Calculated properties

At the r2SCAN+D3(BJ) level, Mg2Cd2Zn4AsTe7 in Cm (middle pair) (remark: doubtful: it includes the strain energy of another functional's geometry) shows an interaction energy of the pair (negative for attraction) of -0.010 eV. According to r²SCAN, P substituting for Te (4-fold site) in Rh3Te8 in R-3 (1 in 24) has a density of states within about 0.4 eV of the Fermi level of 0.279 states/eV per atom. At the N12 level, Hg2ZnTe3 in Cc (remark: doubtful: it includes the strain energy of another functional's geometry) shows an energy of formation of -0.23 eV per atom. According to HSEsol, the Ti2Nb3N5 (110) surface in I4/mmm (slab thickness = 6.5 Å) has a density of states within about 0.2 eV of the Fermi level of 0.404 states/eV per atom. According to HSE06, a substitutional Na impurity at the Ca site (Na_{Ca}) in Sr2CaAu in Cmcm (site fraction 1/6) (remark: doubtful: it includes the strain energy of another functional's geometry) has a substitution energy of 0.33 eV. According to r²SCAN, a neutral vacancy on the O sublattice (V_{O}) (site 2 of 2) in ScGe2TaO8 in I-4 (24-atom cell, chemical potentials of the pure elements) has a defect formation energy of 4.04 eV. At the PBEsol level, Nb2AlCo5 in C222 shows a density of states within about 0.4 eV of the Fermi level of 1.046 states/eV per atom, a spin polarisation near the Fermi level of -23.10 %, a largest spin moment on one atom of 0.751 μB and an energy of mixing from NbAl3 and NbCo3 in the I4/mmm structure of -32.62 meV/atom. At the HISS level, Sc2Mn3Zn3Cd in Cm shows a computed band gap of 0.00 eV. At the HSE06 level, BeAg2SiTeSe3 in P1 shows a density of 5.403 g/cm³, a mean distance to the nearest neighbour of 2.376 Å, a lattice constant a of 5.930 Å, a lattice constant b of 6.082 Å, a lattice constant c of 6.676 Å and a mean distance from Te to its 4 nearest neighbours of 2.622 Å. At the r²SCAN level, PbB2ZrO6 in R-3 shows a lattice constant a of 5.080 Å and a lattice constant c of 16.66 Å. At the PBEsol level, the (010) surface of KLiCu2Cl4 in I222 (11.0 Å film) shows a surface energy of 0.10 J/m². At the r2SCAN+SOC level, Si substituting for Cu in Sr2CuO3 in Immm (1 in 5) shows a density of states within about 0.4 eV of the Fermi level of 0.140 states/eV per atom.